When Al$_2$Ga$_4$P$_4$SbAs (No. 65) is calculated with HSE06 hybrid DFT (remark: doubtful: it includes the strain energy of another functional's geometry), the E$_{mix}$ (ref. Ga$_2$AlP$_2$As and Ga$_2$AlP$_2$Sb, both I4/mmm) is 8.712 meV/atom.